Calculated properties

HgPb$_{26}$ (Fm$\bar{3}$m) by DFT-r2SCAN → shear modulus μ 10 GPa, elastic modulus 29 GPa